DFT results

Zn2PCl (P3m1, trigonal), +2% (0001) biaxial strain by PBE+D3(BJ) => unit-cell parameter a 4.039 Å, cell length c 6.466 Å, ρ 3.585 g/cm3, average distance from each atom to its closest neighbor 2.359 Å, minimum first-shell coordination distance d_min of Zn 2.258 Å, maximum distance from Zn to its first-shell neighbors 2.581 Å
ScTaO4 (C2/c, monoclinic) by PBE0 => calculated lowest direct bandgap 6.293 eV
InTe (P-6m2, hexagonal), +0.75% (0001) biaxial strain by PBE+D3(BJ) (remark: without LO-TO splitting) => ω_max(Γ) 201 cm^-1
HgAs2O6 (P-31m, trigonal), +2.25% (0001) biaxial strain by DFT-PBEsol => energy difference ΔE with respect to the unstrained lattice 12.59 meV per atom, average in-plane stress (tensile positive) 7.826 GPa
Cs4SeS4 (P-43m), +1.5% biaxial strain in the (111) plane by DFT-PBEsol (remark: without LO-TO splitting) => ω_max(Γ) 278 cm^-1
InGaMgO4 (R3m, rhombohedral), +1.5% (0001) biaxial strain by DFT-PBEsol => atomic volume 11.9 A^3/atom
Ti (Fm-3m, cubic) by GFN1-xTB (tight binding) => vL (polycrystal) 7.415 km/s, transverse elastic wave velocity in the polycrystal 3.808 km/s, Debye temperature ΘD from the average sound velocity 481.8 K; vs measured: Ti (P63/mmc): longitudinal speed of sound = 5.99 km/s (298 K); Ti (phase not stated): transverse speed of sound = 3125 m/s (polycrystal, 293 K, isotropic, unbounded solid); Ti (α, P63/mmc): Debye temperature = 420 K (calorimetric)
rhombohedral GeSe, -1% (0001) biaxial strain by PW91 => calculated bandgap energy 0.29 eV; vs measured: unstrained GeSe (orthorhombic, Pnma): band gap = 1.16 eV